Zr2GaC (R-3m), (0001) surface, ending in Zr over C and, on the other side, ending in Ga over Zr | r²SCAN | averaged surface energy E_surf 2.01 J/m^2 | directionally averaged mean tensile surface stress f 2.1 N/m
Ni3Se4O10Cl2 (C2/m), (010) surface, ending in 3 O over Ni, from the bulk band edges | HSE | EA 2.9 eV
Hf₃SiN (Cmcm), (130)-oriented surface, outermost layer Si, subsurface Hf | r²SCAN | isotropic surface stress f (tensile positive) 2.2 N/m
Sc5Rh4Si10 (P4/mbm), (221) surface, ending in half a plane of Si over Sc | r²SCAN | work function Φ 3.9 eV
Zn2WO4 (C2/c), F on O's site, site 8f at 0.15 0.29 0.68 | r2SCAN with HSE06 band edges (remark: further charges may be stable) | (+/0) donor level above the valence band 0.82 eV | donor ionization energy (+/0) 1.05 eV | acceptor ionization energy (0/-) 1.01 eV | (0/-) acceptor level below the conduction band 0.86 eV
bridgmanite (MgSiO3) (Pnma), Er on Mg's site, in the growth that favours it most | r2SCAN with HSE06 band edges (remark: further charges may be stable) | charge-state +1 formation energy (EF at the VB maximum) -3.34 eV | charge-state -1 formation energy (EF at the VB maximum) 11.72 eV
In2O3, O migration by the vacancy mechanism, bixbyite, charge +2 | HSE (remark: not checked against measurements) | barrier height for a single migration step of 2.83 Å (second-shortest distance) 1.17 eV
Al₃LaCaO₇ (Cmm2), (100)-oriented surface, outermost layer half a layer of O, subsurface La₂Al₂O₄, from the bulk band edges | r²SCAN | EA 1.5 eV
CdMgGe₂P₄ (I4̄), (101)-oriented surface, outermost layer half a layer of P, subsurface Cd, from the bulk band edges | r²SCAN | EA 3.3 eV
Ta₀.₅Nb₀.₅Al₃ (I4/mmm), substitutionally disordered alloy | r²SCAN | heat of formation -0.4 eV/atom
3R-MoSe2 (R3m), Fe on Mo's site | r2SCAN+rVV10 with HSE06 band edges | (+/0) donor level above the valence band 0.33 eV | donor ionization energy (+/0) 1.08 eV | acceptor ionization energy (0/-) 0.63 eV | (0/-) acceptor level below the conduction band 0.78 eV | (-/2-) double acceptor level above the valence band 1.08 eV | (-/2-) double acceptor level below the conduction band 0.33 eV
chalcopyrite copper aluminium disulphide, substitutional Gd impurity at the Cu site | r2SCAN with HSE06 band edges (remark: further charges may be stable) | number of unpaired non-4f electrons (q = +2) 0.00 | number of unpaired non-4f electrons (q = 0) 0.00 | number of unpaired non-4f electrons (q = -1) 1 | number of unpaired non-4f electrons (q = -2) 0.00